Calculated properties

DFT (r2SCAN) run on LiMoS2 (#2) finished: ΔHf = -1.14 eV/atom
DFT (r2SCAN) run on Tb3Si2O6Cl5 (C2/m) finished: ΔHf = -3.10 eV/atom
DFT (r2SCAN) run on Zn2GeO4 (R-3) finished: ΔHf = -1.75 eV/atom
DFT (r2SCAN) run on rhombohedral double perovskite Ba2BiTaO6 finished: ΔHf = -2.77 eV/atom
DFT (r2SCAN) run on apatite-type Ba10(PO4)6S finished: ΔHf = -3.10 eV/atom
r2SCAN+U run on TiTaO4 (#35) finished: ΔHf = -3.23 eV/atom
DFT (r2SCAN) run on BiTeO4 (#5) finished: ΔHf = -1.23 eV/atom
DFT (r2SCAN) run on Sr2Ru3O10 (P-1) finished: ΔHf = -1.64 eV/atom
r2SCAN+U run on KCoO2 (#129) finished: ΔHf = -1.44 eV/atom
r2SCAN+rVV10 run on Cs2Pd3Se4 (Fmmm) finished: ΔHf = -0.86 eV/atom
DFT (r2SCAN) run on Ba3W2O9 (R-3m) finished: ΔHf = -2.92 eV/atom
DFT (r2SCAN) run on YbBi2O4Br (P4/mmm) finished: ΔHf = -2.04 eV/atom